{"compound": "(1 1 0) Y8Zn2In surface", "space_group": "#12", "system": "d_slab = 14.4 Å", "method": "r²SCAN+rVV10", "average DOS within approximately ±0.2 eV of the Fermi level [states/eV per atom]": 1.038}
{"compound": "CaAgCu4", "space_group": "F-43m", "system": "Na substituting for Ca, 1 in 4", "method": "HSE06 hybrid DFT", "average DOS within approximately ±0.4 eV of the Fermi level [states/eV per atom]": 0.280}
{"compound": "Ti4Au4Al3Tl", "space_group": "P-43m", "method": "r2SCAN meta-GGA", "remark": "doubtful", "hole effective mass (harmonic mean over directions) [mₑ]": 0.902}
{"compound": "(0 1 0) MgCd2SSe2 surface", "space_group": "#44", "system": "d_slab = 12.6 Å", "method": "PBEsol+D3(BJ)", "remark": "doubtful: it includes the strain energy of another functional's geometry", "surface energy per unit area [J m⁻²]": 0.6}
{"compound": "(1 0 0) Nb2Si surface", "space_group": "#140", "system": "d_slab = 9.2 Å", "method": "GGA-PBEsol", "average DOS within approximately ±0.2 eV of the Fermi level [states/eV per atom]": 0.871}
{"compound": "Fe2CoSi", "space_group": "#139", "method": "SevenNet-0 (machine-learned potential)", "elastic tensor component C11 [GPa]": 341.8, "elastic tensor component C12 [GPa]": 69.61, "elastic tensor component C13 [GPa]": 207.5, "elastic tensor component C33 [GPa]": 239.4, "elastic tensor component C44 [GPa]": 126.0, "E_mix (ref. Fe3Si and Co3Si, both Fm-3m) [meV atom⁻¹]": 49.20}
{"compound": "(11-20) TiPd4Al3 surface", "space_group": "#166", "system": "d_slab = 4.3 Å", "method": "r2SCAN meta-GGA", "mean nearest-neighbour distance [Å]": 2.575, "slab thickness d between the centres of the outermost atoms [Å]": 2.098, "shortest interatomic distance [Å]": 2.544}
{"compound": "CdGa4Bi4S", "space_group": "#160", "method": "GGA-PBEsol", "elastic tensor component C44 [GPa]": 18.46, "VRH Poisson's ratio": 0.285, "longitudinal sound speed in the polycrystalline material [km s⁻¹]": 3.250, "transverse acoustic velocity v_T in polycrystalline form [km s⁻¹]": 1.781, "Debye temperature from elastic constants [K]": 189.6}
{"compound": "Cd2Hg2Se3Te", "space_group": "#156", "system": "As_Se (next to 1 Cd and 3 Hg), site fraction 1/12", "method": "HSE06 hybrid DFT", "ΔE_sub [eV]": 1.7}
{"compound": "Bi2Sb2STe5", "space_group": "Cm", "system": "As substituting for Te (site 5 of 5), 1 in 15", "method": "r²SCAN+D3(BJ)", "theoretical largest spacing between adjacent energy levels near the Fermi level [eV]": 0.437, "theoretical energy gap between occupied and unoccupied states [eV]": 0.000}
{"compound": "(1 0 0) Sc5Sb4S surface", "space_group": "#139", "system": "d_slab = 4.0 Å", "method": "HSEsol", "average DOS within approximately ±0.2 eV of the Fermi level [states/eV per atom]": 0.291}
{"compound": "BaIrGaO6", "space_group": "#149", "method": "GGA-PBEsol", "bulk modulus K [GPa]": 88}
{"compound": "GdSI", "system": "2D sheet", "method": "HSE06 hybrid DFT", "E_vac − E_CBM [eV]": 3.7}
{"compound": "(1 0 0) BaZnTiSe4 surface", "space_group": "#125", "system": "d_slab = 12.2 Å", "method": "r²SCAN+D3(BJ)", "ionisation energy [eV]": 6.0}
{"compound": "In2Se", "space_group": "P63/mmc", "method": "PET-OMat-S (machine-learned potential)", "V/N [Å3/atom]": 30}
{"compound": "Hf3AlN", "space_group": "#63", "system": "Bi_Hf (15-fold site), site fraction 1/18", "method": "r2SCAN meta-GGA", "lattice constant a [Å]": 3.336, "lattice parameter b [Å]": 11.48, "lattice parameter c [Å]": 8.834, "mean dopant–neighbour distance over the 2 closest atoms [Å]": 2.797, "ΔV/V (per-atom volumes) [%]": 1.794}